DFT results

We ran transition-state theory on RPBE//r²SCAN+rVV10 on the reaction AsH3(g) → AsH2* + H* (dissociative adsorption; AsH2 goes to the Ga atom and H to the Sb atom) at two bonded surface atoms (bare Ga and bare Sb) on GaSb(110) clean surface (1.58 nm² supercell) (remark: r2SCAN+rVV10 missed its lab check on barriers) and found that its log10 of the gas-surface reaction rate in s⁻¹ per free site at a reactant gas pressure of 1 Torr and 400 °C is -4.5, its log10 of the gas-surface reaction rate in s⁻¹ per free site at a reactant gas pressure of 1 Torr and 550 °C is -3.1 and its log10 of the gas-surface reaction rate in s⁻¹ per free site at a reactant gas pressure of 1 Torr and 700 °C is -2.1. We ran r²SCAN+rVV10 on rev-vdW-DF2 geometries on an ordered monolayer of the carboxylic acid C7HF5O2 (R-COOH → RCOO* + H*, R = pentafluorophenyl, H* on a surface anion) on clean anatase TiO2(101) surface (2.07 molecules/nm², 2 per cell) (remark: this kind of calculation missed its lab check; such changes were mostly too negative) and found that its ΔΦ (vacuum level shift, no band bending) is -0.57 eV. When a C atom (in C9H23HfN3; bonded to 3 H and C; one of 3 alike) of the adsorbed product of the step O-Hf(NEtMe)3* + O → O-Hf(NEtMe)2(NMeCHMe)* + OH (earlier: Hf(NEtMe)4 binds at O-H and loses NEtMe as HNEtMe) on hydroxylated monoclinic HfO2(-111), with 2.3 terminal OH and 2.3 bridging OH per nm² (coverage 0.76 per nm²) is calculated with HSE06 ΔSCF on r²SCAN+rVV10 geometries (remark: not checked against measurements; the product may have lower forms), the C 1s CLS (ref.: C bonded to 3 H and 1 C in gaseous Hf(NMeEt)4) is -0.32 eV. When a C atom (bonded to 2 H, N and C) of intact adsorbed BuNH2 on am-SiO2 with a surface F concentration of 4.1 at./nm² (adsorbed at a surface density of 0.69 × 10¹⁴ per cm²) is calculated with r²SCAN ΔSCF on r²SCAN+rVV10 geometries (remark: its lab check passed, but had no case like this; one small patch, and a learned potential made the glass; the surface is metastable, as it has a lower form), the C 1s BE (vs. E_vac of the adsorbate-free surface, one-point calibration to experiment) is 292.59 eV. We ran rev-vdW-DF2 on an ordered monolayer of the alcohol C8H18O (R-OH → RO* + H*, R = octyl, H* on a surface anion) on clean RuO2(110) surface (2.55 molecules/nm², 1 per cell) (remark: not checked against measurements; r2SCAN+rVV10's magnetism here may be an artefact) and found that its bare-substrate work function is 5.68 eV. We ran transition-state theory on rev-vdW-DF2 on one adsorbed Re atom on the bare (110) surface of RuAl (remark: the same calculation in r2SCAN+rVV10 missed its lab check on barriers) and found that its site-to-site jump frequency per path along the easiest direction at 25 °C is 4.7e-13 s⁻¹, its site-to-site jump frequency per path along the easiest direction at 100 °C is 4.3e-08 s⁻¹, its site-to-site jump frequency per path along the easiest direction at 250 °C is 0.020 s⁻¹ and its site-to-site jump frequency per path along the easiest direction at 400 °C is 27 s⁻¹. We ran r²SCAN+rVV10 on single-layer NbOI2-type NbOClBr with Cl up and Br down (in a form with the cell's two metals shifted opposite ways, on the polar form's lattice) (remark: not checked against measurements) and found that its energy difference ΔE (this structure minus the polar one) is 7.73 meV per 8-atom cell. When a Zn atom (bonded to 3 O; to 4 O without the defect; 1.51 Å from the defect) at an O vacancy (charge 0; the missing O was bonded to 4 Zn; nearest metals Zn at 1.5 Å, Zn at 1.5 Å, Zn at 1.9 Å, Zn at 2.4 Å and Zn at 3.4 Å) in amorphous gallium zinc oxide with an atomic Ga:Zn ratio of 1:5 is calculated with HSE06 on r²SCAN geometries (remark: such values missed their lab check; a learned potential made the glass), the ⁶⁷Zn quadrupolar coupling constant C_Q is 12.4 MHz. When the reactant complex of the gas-phase ligand exchange NbCp(CO)4 + AlCl3 → NbCl(CO)4 + AlCpCl2 (singlet) is calculated with ωB97X-D3(BJ), the scissile Nb–C bond distance is 2.36 Å, the Mayer bond order of the Nb–C bond broken in the reaction is 2.05, the scissile Al–Cl bond distance is 2.12 Å, the Mayer bond order of the Al–Cl bond broken in the reaction is 1.11, the Nb–Cl distance (bond formed in the reaction) is 4.48 Å and the MBO of the Nb–Cl bond that forms in the reaction is 0.02. When a 4-atom Zn cluster on Ru(0001) covered by a full monolayer of H in fcc hollow sites (most favorable lying-down configuration) is calculated with r²SCAN+rVV10, the minimum Zn–Zn distance within the cluster is 2.54 Å, the min. distance to a surface hydrogen atom is 2.03 Å, the cluster charge by Bader (QTAIM) partitioning is 1.25 e, the m_s of the cluster (Hirshfeld, net) is 0.0 Bohr magnetons and the adhesion energy relative to the free cluster frozen in its supported geometry (positive = bound) is 4.48 eV. We ran DD-PBE0 on HSE06 geometries on B on C's site next to P on C's site in 4H-SiC (P63mc) (4H polytype, charge +1, spin 1/2, on the quasi-cubic site of C and the quasi-cubic site of C, about C1 symmetry, nucleus: Si with 3 C at 1.88 to 1.89 Å and 1 B at 1.94 Å, 1.94 Å from the atom with the most spin, mean of 2 alike) (remark: the isotropic part lacks core polarization) and found that its isotropic ²⁹Si hyperfine parameter A_iso is 16.0 MHz and its ²⁹Si anisotropic HFCC A_aniso (A∥ = A_iso + 2A_aniso) is 0.37 MHz. When wurtzite ZnO with Se on 4.17% of the anion sites (stress-free, Zn48O46Se2 cell, lowest unconstrained path found for polarization reversal in 48 formula units) is calculated with r2SCAN meta-GGA (remark: not checked against measurements), the ΔE_sw (switching barrier) is 57.9 meV per formula unit. We ran r2SCAN meta-GGA on (100) cleavage through a layer of substitutional Ru on Cu sites in Cu (Fm-3m) (ruthenium sheet concentration 3.92/nm², equivalent to 1 in every 4 primitive planar cells, neutral supercell, split at an interlayer distance of 1.79 Å) and found that its rigid decohesion energy at an opening of 0.25 Å is 0.296 J/m², its rigid decohesion energy at an opening of 0.45 Å is 0.760 J/m², its rigid decohesion energy at an opening of 0.56 Å is 1.044 J/m², its rigid decohesion energy at an opening of 0.65 Å is 1.279 J/m², its rigid decohesion energy at an opening of 0.9 Å is 1.894 J/m² and its rigid decohesion energy at an opening of 1.4 Å is 2.804 J/m². We ran HSE06 hybrid DFT on B on C's site next to N on C's site in C (Fd-3m) (charge -1, spin 1/2, about Cs symmetry, nucleus: C with 4 C at 1.53 to 1.55 Å, 2.36 Å from the atom with the most spin, mean of 2 alike) and found that its ¹³C hyperfine A-tensor eigenvalue closest to zero is 34.1 MHz, its A(¹³C) principal value (second largest in magnitude) is 34.4 MHz, its principal ¹³C hyperfine coupling constant of largest magnitude is 42.1 MHz and its core-polarization contribution to the ¹³C isotropic hyperfine coupling constant is -1.77 MHz. When a Ga atom (bonded to 4 O at 1.79 to 1.91 Å) in amorphous 1:4:1 indium-gallium-zinc oxide (pristine, quenched model 5) is calculated with HSE06 on r²SCAN geometries (remark: such values missed their lab check; a learned potential made the glass), the quadrupole interaction constant C_Q of the ⁷¹Ga nucleus is -20.0 MHz. We ran rev-vdW-DF2 on the elementary step CH3CH(CH2)N* → CH3CH(CH)N* + H* at the Co/Si-terminated (110) surface of CoSi2 and found that its stretched C-H bond length in the TS geometry (bond breaking) is 1.79 Å, its abs(ν_imag) at the TS, rigid slab is 649 1/cm, its net atomic Bader charges summed over the adsorbate in the transition state is -2.21 e and its ZPVE correction to the forward barrier height is -0.12 eV. When the reaction B-C + HBr → B-Br + H-C of one molecule with one B-C bond in a-SiBCN containing 8 at.% H (Si28B24N54C8H10 cell) (for one typical 1.65 Å bond joining the target B (neighbors: 2 N, 1 C) to the leaving C (neighbors: 3 B, 1 Si, angles to this bond 103°, 113° and 117°)) is calculated with r²SCAN on r²SCAN+rVV10 geometries (remark: the same calculation in r2SCAN+rVV10 missed its lab check on reaction energies; the glass is a bond-switching model; this glass's gap and easiest reactions may be those of defects; the molecule splits at another bond first), the ΔE_rxn (vs. free molecule + empty glass, negative = favourable) is -0.50 eV. We ran harmonic transition-state theory on rev-vdW-DF2 on the reaction Mo(PhEt)* → Mo(cyclo[C(CHCH3)CHCHCHCHCH])* + H* on Mo(321) (PhEt: ethylbenzene) (remark: this method missed its lab check on barriers; an adsorbate's ring lies on the surface, and has nearly left its metal; the barrier may be too low, as DFT didn't follow the whole path) and found that its log10 of the forward rate constant in s⁻¹ at 200 °C is 10.0, its log10 of the forward rate constant in s⁻¹ at 300 °C is 10.6 and its log10 of the forward rate constant in s⁻¹ at 400 °C is 11.0. We ran r²SCAN+rVV10 on the reaction As-Se + HF → As-F + H-Se of one molecule with one As-Se bond in amorphous As2Se3 network (attack at the As of one AsSe3 unit, 2.4 Å bond taken as typical, leaving Se shared by 2 As with a bridging angle of 100°) (remark: barely checked against measurements; a learned potential made the glass; probably about 0.2 eV too low, to judge by coupled cluster on molecules; the highest of 2 saddles) and found that its ΔE‡ (relative to the separated gas molecule and glass) is 1.04 eV and its ΔE‡ relative to the molecule's lowest minimum beside the bond is 1.44 eV. We ran LAK on r²SCAN geometries on an In atom (bonded to 5 O; to 6 O without the defect; 2.24 Å from the defect) at an O vacancy (charge +2; the missing O was bonded to 4 In; nearest metals In at 2.2 Å, In at 2.6 Å, In at 2.7 Å, In at 2.8 Å and In at 3.6 Å) in amorphous In2O3 (remark: such values missed their lab check, which had only other elements; a learned potential made the glass; includes a lasting rearrangement of the glass) and found that its ¹¹⁵In NQCC (C_Q) is 160 MHz. When the second transition state in the aqueous cleavage of the Si-O bond of Si-OH at a corner of the cube Si8O12, whose other corners bear H (a cluster model of SiO2) by water (3 further explicit waters, in pure water, associative path; at this point: 2 H transfers) is calculated with B3LYP-D4/C-PCM, the distance between the central Si and the leaving O is 1.694 Å and the magnitude of the imaginary frequency ν‡ is 667 1/cm. When the dissociation of adsorbed SiHI2 into adsorbed SiI2 and H on Si/Ti-terminated C54 TiSi2(131) (a < b < c setting) is calculated with harmonic transition-state theory on optB88-vdW//rev-vdW-DF2 (remark: the same calculation in rev-vdW-DF2 missed its lab check on barriers; a lower path, on which other bonds change too, may exist), the log10 of the forward rate constant in s⁻¹ at 200 °C is 1.6, the log10 of the forward rate constant in s⁻¹ at 300 °C is 3.7, the log10 of the forward rate constant in s⁻¹ at 400 °C is 5.2 and the log10 of the reverse rate coefficient in s⁻¹ per surface site at 300 °C, for unit coverages of the reacting species is 7.8. We ran r²SCAN molecular dynamics on the recoil ejection of SiI from the surface of Si(100)-(2×1), with one H on each dimer atom, then modified (H replaced by I: 3.4 per nm²) (kick along the outward normal to the group SiI as a whole, which has 3 Si-Si bonds to the surface and whose Si lies 2.27 Å below the highest atom, 1.18 nm² cell at 0 K) (remark: not checked against measurements; it's so stretched that it may come apart) and found that its estimated residual outward kinetic energy of SiI after escape, for a recoil energy of 34.89 eV is 24.77 eV. We ran LAK + Landauer transport on C at the Σ11 (332)[1-10] symmetric tilt grain boundary in bcc W (interstitial, 4.25 solute atoms per nm²) (remark: the same calculation in r2SCAN missed its lab check on pure metals' clean boundaries; the functionals differ widely on the added resistance; may not be converged) and found that its additional specific resistance due to the solute is -0.33 fΩ m², its resistance-area product is 1.89 fΩ m², its average electron reflection coefficient is 58.1 % and its areal Landauer conductance is 0.3068 ×10¹⁵ S/m². When an H atom (neighbours Ga at 1.59 Å (which has 3 O); nearest O at 2.59 and 2.69 Å) at an O vacancy holding one H (charge +1; as H on metal; the missing O was bonded to 4 Ga; nearest metals Ga at 1.9 Å, Ga at 2.2 Å, Ga at 2.3 Å, Ga at 2.5 Å and Ga at 3.3 Å) in amorphous In-Ga oxide (In:Ga = 1:5) is calculated with LAK on r²SCAN geometries (remark: such values missed their lab check, which had only other elements; a learned potential made the glass), the quadrupolar coupling C_Q(²H) is 0.076 MHz and the EFG asymmetry parameter η is 0.11. We ran r²SCAN+rVV10 with PBEsol's Born charges and ε∞ on (Lu, H) co-doped rutile TiO2 (1 Ti-site Lu and 1 interstitial H in 16 f.u.) (lowest in energy of the configurations sampled, zero-stress P1 structure, undistorted rutile axes a ≤ b, monodomain at 0 K with strain held fixed) (remark: this method missed its lab check; the rutile cell can't hold a distortion that may lower it; the cell is polar, so this may be a frozen ferroelectric's response; undoped rutile TiO2 comes out much too soft) and found that its isotropic average of the static dielectric tensor is 218, its static relative permittivity along the a axis is 156, its static permittivity in the b direction is 186 and its ε_c(0) is 312. We ran HSE06-D3(BJ)//r²SCAN+rVV10 on the reaction Ga(CF3COO)3* → Ga vacancy + Ga(CF3COO)3(g) at a top Ga atom (originally bonded to 3 F and 2 O) on F-terminated β-Ga2O3(010) (11.6 F/nm²) (1.37 nm² supercell) (remark: not checked against measurements; a state may be metastable; the surface is metastable, as it has a lower form) and found that its energy to desorb the etch product is 4.87 eV. When acid-mediated hydrolysis of the silicon–fluorine bond by aqueous H3O⁺ on a halogen-etched silicon surface modeled as a Si(SiH3)3–F cluster (4 added explicit waters, c(etchant) = 1 mol/L, along the associative path) is calculated with LC-ωPBE-D3(BJ)/SMD//B3LYP-D4 (remark: this method missed its lab check; in ωB97M-V/SMD it lies below a neighboring minimum, so is no barrier from that side; probably too high, as the hydronium must stay beside the bond), the ΔG‡ of the second TS (Si–F scission with H transfer, 25 °C) measured from the separated reactants is 58.1 kJ mol⁻¹. When the gas-phase conversion of TiF4 to Ti(CH3CH2O)F3 via protonolysis by CH3CH2OH with release of HF is calculated with ωB97M-V//ωB97X-D3(BJ), the Eckart transmission coefficient for the highest-energy transition state at 100 °C is 1.1, the Eckart transmission coefficient for the highest-energy transition state at 200 °C is 1.1, the Eckart transmission coefficient for the highest-energy transition state at 300 °C is 1 and the Eckart transmission coefficient for the highest-energy transition state at 400 °C is 1. We ran r2SCAN meta-GGA on platinum interstitial in amorphous HfO2 (q = +3, average of the lowest-energy sites of the cells) (remark: a learned potential made the glass) and found that its electrons lost by Pt according to Bader charge analysis is 1.08 e and its total spin moment of the cell is 1 Bohr magnetons. We ran HSE06 on r²SCAN+rVV10 geometries on wurtzite AlN with Mg on 16.7% of the cation sites and Ti on 16.7% of the cation sites ((0001) film at -3% biaxial strain, one quasi-random Al32Mg8Ti8N48 cell, uniform polarization reversal through the layered hexagonal structure) (remark: not checked against measurements) and found that its ΔE_sw (switching barrier) is 495.0 meV per formula unit. We ran r²SCAN+rVV10//rev-vdW-DF2 on the reaction cyclo[C(CH2CH3)CH2CH2CH2CH]* → cyclo[C(CH2CH3)CH2CH2CHCH]* + H* on Al-terminated Ni2Al3(10-11) (remark: the same calculation in rev-vdW-DF2 missed its lab check) and found that its activation energy from the adsorbed reactant is 1.00 eV and its saddle-point energy with respect to the gaseous reactant is -0.60 eV.